According to DFT (r2SCAN), Ag1 In2 Pd3 Ti2 (space group Pn-3m) has a density of 9.33 g/cm³, an energy above competing phases of 35 meV/atom, a cohesive energy of 4.13 eV/atom and a states at Fermi level of 0.75 per eV per atom. At the rev-vdW-DF2 level, Br1 Cl1 S2 Sc2 (space group Pmm2) shows a density of 3.09 g/cm³ and an energy above competing phases of 1 meV/atom. According to r2SCAN+rVV10, Br2 Hg1 P2 (space group P21) has a density of 5.07 g/cm³ and a cohesive energy of 2.47 eV/atom. At the DFT (r2SCAN) level, RbAuF4 (rubidium tetrafluoroaurate) (space group I4/mcm) shows a density of 5.23 g/cm³, an energy above competing phases of -100 meV/atom and a cohesive energy of 3.24 eV/atom. As measured, it has a density of 5.25 g/cm³ (KBrF4 type, powder, X-ray density). At the DFT (r2SCAN) level, davemaoite (calcium metasilicate) (space group Pm-3m) shows a density of 4.24 g/cm³, an energy above competing phases of 195 meV/atom and a cohesive energy of 6.14 eV/atom. In experiments on CaSiO3 (Pm-3m), the density is 4.258 g/cm³ (cubic perovskite, 298 K, zero-pressure value from equation-of-state fit, DAC X-ray diffraction). According to r2SCAN+rVV10, tetragonal bismuth oxychloride has a density of 7.76 g/cm³, an energy above competing phases of -121 meV/atom and a cohesive energy of 3.74 eV/atom. Experiment gives it a density of 7.72 g/cm³ (bismoclite). According to r2SCAN+rVV10, As1 Cu1 P2 Si2 (space group Cc) has a density of 3.83 g/cm³, an energy above competing phases of -3 meV/atom and a cohesive energy of 4.20 eV/atom. At the DFT (r2SCAN) level, Cu5 P1 S8 W1 (space group P-4m2) shows a density of 4.61 g/cm³, an energy above competing phases of 10 meV/atom and a cohesive energy of 4.08 eV/atom.